Calculated properties

crystal, case, theory, remark, result
B1 MgO, "S incorporated on the O sublattice, charge +3, spin 1/2, about C1 symmetry, nucleus: Mg with 5 O at 1.91 to 2.17 Å and 1 S at 2.35 Å, 2.35 Å from the atom with the most spin", HSE06 hybrid DFT, this charge is never the stable one, e²qQ/h for ²⁵Mg -4.48 MHz; quadrupolar asymmetry parameter ηQ 0.59; site spin magnetisation (Voronoi-cell integration) 0.010 electrons; atomic s spin population ρs (PAW sphere) -0.001 electrons; net p-electron spin within the atom's projector augmented-wave sphere 0.001 electrons; d-projected spin magnetization within the atom's PAW sphere 0.002 electrons
hexagonal GaN, "Fe-F pair (Fe_Ga–F_i), net spin 3 μB at charge +1 and 4 μB at charge 0, in a metastable form at charge 0", r2SCAN meta-GGA, the same atoms are lower as another defect; may be a broken-symmetry spin state; the pair isn't bound at some charges; such values missed their lab check, "effective harmonic phonon energy of the q = +1 potential energy curve in the +1/0 configuration coordinate diagram 21 meV; relaxation energy in charge state 0, from the equilibrium geometry of charge state +1 0.62 eV; Huang-Rhys parameter for charge state 0, from the relaxed geometry of charge state +1 25; effective harmonic phonon energy of the q = 0 potential energy curve in the +1/0 configuration coordinate diagram 21 meV; 0 K emission peak width (FWHM) for capture of a CBM electron by the +1 charge state 0.36 eV"